crystal; space group; case; functional; remark; result
Ba19In9N9; C2/m; (100) surface, ending in 2 Ba over N and, on the other side, ending in Ba over In; r2SCAN+rVV10; -; "avg. surface energy γs 0.62 J/m²; isotropic part of the mean tensile surface stress 0.4 N/m"
Cr3Si-type PtMo3(100) surface; -; Mo2Pt termination above Mo and, on the other side, Mo termination above Mo2Pt; r²SCAN; -; "avg. surface energy γs 2.89 J/m²; isotropic part of the mean tensile surface stress 2.6 N/m"
rhombohedral PdMgO3(10-11) surface; R3c; O termination above Pd, O and Mg and, on the other side, O termination above Mg, O and Pd; r²SCAN; -; "avg. surface energy γs 2.27 J/m²; isotropic part of the mean tensile surface stress 0.2 N/m"
cubic FeNi2O4(100) surface; Fd-3m; Ni2O4 termination above Fe and, on the other side, Fe termination above Ni2O4; r²SCAN; -; "avg. surface energy γs 1.32 J/m²; isotropic part of the mean tensile surface stress 1.2 N/m"
tetragonal ZnHf2(001) surface; I4/mmm; Zn termination above Hf and, on the other side, Hf termination above Hf; r²SCAN; -; "avg. surface energy γs 1.77 J/m²; isotropic part of the mean tensile surface stress 1.8 N/m"
Ca3SiO; Pnma; (010) surface, ending in half a plane of Ca over O and, on the other side, ending in half a plane of Ca over CaSi; r²SCAN; The ionisation energy lies outside the usual range, so it may be wrong; "avg. surface energy γs 1.14 J/m²; lowest empty surface level below the bottom of the conduction band 0.21 eV; isotropic part of the mean tensile surface stress 0.3 N/m"
hexagonal Fe12Hf2P7(11-20) surface; P-6; P termination above Fe and, on the other side, Fe termination above Fe2P; r²SCAN; -; "avg. surface energy γs 2.11 J/m²; isotropic part of the mean tensile surface stress -0.3 N/m"
tetragonal Rh2CaGe2(001) surface; I4/mmm; Ge termination above 2 Rh and, on the other side, Ca termination above Ge; r²SCAN; -; "avg. surface energy γs 1.05 J/m²; isotropic part of the mean tensile surface stress 0.2 N/m"
Heusler SnTiCo2(111) surface; Fm-3m; Ti termination above Co and, on the other side, Co termination above Sn; r²SCAN; -; "avg. surface energy γs 2.39 J/m²; isotropic part of the mean tensile surface stress 0.4 N/m"
orthorhombic ordered Mg0.25Cd0.75Te(001) surface; Amm2; a half layer of MgCd termination above 2 Te; r2SCAN+rVV10; -; "avg. surface energy γs 0.51 J/m²; offset of occupied surface levels above the VB edge 0.26 eV; isotropic part of the mean tensile surface stress -0.1 N/m"
cubic Pd7Fe(111) surface; Fm-3m; 4 Pd termination above FePd3 and, on the other side, FePd3 termination above 4 Pd; r²SCAN; -; "avg. surface energy γs 1.55 J/m²; isotropic part of the mean tensile surface stress 2.2 N/m"
trigonal Al2CaGe2(10-10) surface; P-3m1; AlGe termination above AlGe and, on the other side, Ca termination above AlGe; r²SCAN; -; "avg. surface energy γs 1.13 J/m²; isotropic part of the mean tensile surface stress 0.7 N/m"
rhombohedral BiFeO3; R3c; (10-11) surface, ending in O over Fe and, on the other side, ending in O over Bi; r2SCAN+U; -; "avg. surface energy γs 1.09 J/m²; isotropic part of the mean tensile surface stress 0.0 N/m"
CePtCd; P-62m; (0001) surface, ending in Pt2Cd3 over Ce3Pt and, on the other side, ending in Ce3Pt over Pt2Cd3; r²SCAN; -; "avg. surface energy γs 1.17 J/m²; isotropic part of the mean tensile surface stress 0.5 N/m"
triclinic MnCo3La4O12(001) surface; P-1; a half layer of O termination above 2 Co and, on the other side, a half layer of O termination above La2O; r²SCAN; -; "avg. surface energy γs 1.57 J/m²; isotropic part of the mean tensile surface stress 0.4 N/m"
tetragonal InRuSc2C(001) surface; P4/mmm; RuIn termination above Sc2C and, on the other side, Sc2C termination above RuIn; r²SCAN; -; "avg. surface energy γs 1.78 J/m²; isotropic part of the mean tensile surface stress 1.5 N/m"